DFT results

A surface Al atom (bonded to 5 O, and to F of the adsorbate; 2.0 Å below the adsorbate-free surface's top heavy atom) beside intact adsorbed CH3F on amorphous Al2O3 with 7.2 OH per nm² (coverage 0.90 per nm²) was studied in r2SCAN+rVV10 (remark: one small patch, and a learned potential made the glass; the surface is metastable, as it has a lower form), where its minimum Al–O bond length equals 1.82 angstrom, its Al-O bond length (max) equals 2.00 angstrom and its length of the Al-F bond to the adsorbed species equals 2.04 angstrom.